DFT results

| Formula | Symmetry | Theory | Wavelength at the reflectance minimum [nm] | R_min at the reflectivity dip [%] |
|---|---|---|---|---|
| Ir1 Si2 | Cmce, no. 64 | r2SCAN meta-GGA | 450 | 31 |
| Au2 Hf1 Zn3 | P6/mmm, no. 191 | r2SCAN meta-GGA | 420 | 44 |
| tetragonal GeP | I4mm | r2SCAN meta-GGA | 520 | 46 |
| Mg1 Pt2 Sn1 Sr1 | I4̄m2, no. 119 | r2SCAN meta-GGA | 480 | 39 |
| Pb1 Ta1 Ti2 | P4/mmm, no. 123 | r2SCAN meta-GGA | 620 | 48 |
| Ag1 Cu1 Sc1 Y1 | P4mm, no. 99 | r2SCAN meta-GGA | 390 | 31 |
| Sc3AuC | I4/mcm | r2SCAN meta-GGA | 460 | 43 |
| Ni1 Rh1 Y3 | P2₁/m, no. 11 | r2SCAN meta-GGA | 420 | 47 |
| CaIrPtGa2 | P4/nmm | r2SCAN meta-GGA | 720 | 58 |
| Sr5Al5Bi | P-6m2 | r2SCAN meta-GGA | 550 | 46 |
| ZrTi4Fe5 | P4/mmm | r2SCAN meta-GGA | 510 | 47 |
| LaNiAs | P63/mmc | r2SCAN meta-GGA | 720 | 40 |
| Ba3Pd2Ag | R-3c | r2SCAN meta-GGA | 440 | 33 |
| In1 Pt1 Rh1 Ti1 | I4̄m2, no. 119 | r2SCAN meta-GGA | 490 | 50 |
| Fe1 Ge4 Ni1 | I4/mcm, no. 140 | r2SCAN meta-GGA | 470 | 53 |
| Te2 W1 | C2/m, no. 12 | r2SCAN+rVV10 | 690 | 34 |